Simulation summary

* hexagonal AuLaAs (P6_3/mmc, hexagonal), on the lattice of LaPdAs: DFT-r2SCAN mean distance to the closest neighbouring atom 2.775 angstrom, average of the 3 shortest interatomic distances from the Au site 2.544 angstrom
* orthorhombic ZnCdPt2 (Pmmm, orthorhombic), on the lattice of Pt2AgZn: DFT-r2SCAN mean distance to the closest neighbouring atom 2.715 angstrom, average of the 12 shortest interatomic distances from the Cd site 2.826 angstrom
* rhombohedral SnZnPb2Se4 (R-3m, rhombohedral), on the lattice of Pb2CdSnSe4: DFT-HSE06 mean distance to the closest neighbouring atom 2.964 angstrom, average of the 6 shortest interatomic distances from the Zn site 2.818 angstrom
* GaTe (R3m), on the lattice of GaSe: r²SCAN+D3(BJ) mean distance to the closest neighbouring atom 2.452 angstrom, average of the 3 shortest interatomic distances from the Te site 2.558 angstrom